InGa3Te4 (P3m1), -0.8% biaxial strain in the (0001) plane | PBE+D3(BJ) (remark: doubtful: the gap is so narrow that the bands may be inverted) | hole conductivity effective mass (directional harmonic mean) 0.129 m_0